DFT results

With r2SCAN meta-GGA, we obtain for SrAlSn (P63mc) a calculated band-gap energy of 0.00 eV.

With r²SCAN+rVV10, we obtain for EuYbSnCl6 (P-6) (remark: the magnetic order is undecided) a magnetic moment of 0.78 μB per atom.

Calculations on Sr2CaP2 (Cmc21) with r2SCAN meta-GGA yield a density ρ of 3.06 g cm⁻³, a decomposition energy (negative if stable) of 21 meV/atom and a crystal binding energy relative to isolated atoms of 3.77 eV per atom.

With r2SCAN meta-GGA, we obtain for CsAgMoO4 (I-4) a magnetic moment of 0.00 μB per atom.